Simulation summary

1. monoclinic PtHf₂Se₃Te₃ in Cm: r2SCAN+D3(BJ) lowest optical phonon frequency at Γ (imaginary shown as negative) 37.38 cm-1
2. rhombohedral NiPt in R3̄m: PBEsol lowest optical phonon frequency at Γ (imaginary shown as negative) 134.9 cm-1
3. orthorhombic SnTaHf₂ in Ama2: PET-OMat-S (machine-learned potential) polycrystalline transverse sound velocity 1.560 km s⁻¹, θ_D from the mean sound velocity 190.8 K
4. monoclinic PtRhRu₂ in P2/m: LDA average Fermi velocity 4.614 10⁵ m/s
5. Sn4PbGeSi2 in Cm, +3% biaxial strain in the (001) plane: r2SCAN lowest optical phonon frequency at Γ (imaginary shown as negative) 28.90 cm-1
6. hexagonal Ti₄AsInN₂ in P6̄m2: r2SCAN phonon-limited in-plane resistivity ρ_ab at 300 K 42.87 μΩ-cm, phonon-limited resistivity along the c axis at 300 K 49.83 μΩ-cm, λ 0.332, electron mean free path λ (300 K) 5.651 nm
7. monoclinic InMgAgSe₃ in Cm: PET-OMat-S (machine-learned potential) lowest optical phonon frequency at Γ (imaginary shown as negative) 31.71 cm-1, average lattice thermal conductivity at 300 K 1.447 W/(m K), Tr(κ_L)/3 at 300 K with zero isotopic mass variance 1.457 W/(m K)
8. rhombohedral W₂C in R3̄m: GAM basal-plane ρλ 7.470 10⁻¹⁶ Ω m², ρλ product along [001] 10.81 10⁻¹⁶ Ω m²
9. monoclinic ZrSSe in P2₁/m, ε_biax = +0.75% in the (100) plane: optPBE-vdW strain energy E_s 1.079 meV per atom, average in-plane stress (tensile positive) 0.974 GPa
10. epsilon-InSe in P6̄m2, external pressure of 2 GPa: r2SCAN+D3(BJ) mean atomic volume 27.8 A^3/atom
11. cubic RuLaNaH₆ in F4̄3m, shear strain of +4.5% between the [001] and [110] directions: PBEsol lowest optical phonon frequency at Γ (imaginary shown as negative) 151.6 cm-1, ⟨ε_∞⟩ 5.561, mean long-wavelength refractive index 2.358
12. tetragonal Pb₃BaO₄ in I4mm, -0.75% [100] uniaxial strain: HSE06 calculated electronic band gap 2.78 eV